DFT results

Compound & System & Method & Kinetic energy of O along the surface normal at t = 4.94 fs [eV] & Kinetic energy of O along the surface normal at t = 10.77 fs [eV] & Kinetic energy of O along the surface normal at t = 17.06 fs [eV] & Kinetic energy of O along the surface normal at t = 26.51 fs [eV] & Kinetic energy of O along the surface normal at t = 38.19 fs [eV] & Kinetic energy of O along the surface normal at t = 52.41 fs [eV] \\
\hline
rearranged form of bare monoclinic HfO2(001) & recoil ejection of O from the surface, kick along the outward normal to the O atom, which has 2 O-Hf bonds to the surface and is outermost, 1.06 nm² cell at 0 K, one trajectory after a recoil of 10.43 eV & r²SCAN molecular dynamics & 8.58 & 5.26 & 3.15 & 2.07 & 1.32 & 0.90 \\